1. Tl5In3Zr2Te8 in P1: MACE-MPA-0 (machine-learned potential) modulus of rigidity (Hill average) 7.44 GPa, E_VRH 18.56 GPa, ω_max(Γ) of the simulation cell 134.1 cm⁻¹, Poisson's ratio νH in the Hill approximation 0.247, polycrystalline P-wave velocity 1.802 km s⁻¹, transverse wave speed cT in a polycrystalline solid 1.044 km s⁻¹
2. TaNb2Mo5C8 in Pm: PET-OMAD-S (machine-learned potential) modulus of rigidity (Hill average) 184.5 GPa, E_VRH 460.3 GPa, ω_max(Γ) of the simulation cell 714.1 cm⁻¹, excess enthalpy over a mechanical mixture of Fmm2 Ta3NbC4 and Fmm2 NbMo3C4 -16.01 meV/atom, Poisson's ratio νH in the Hill approximation 0.247, polycrystalline P-wave velocity 7.708 km s⁻¹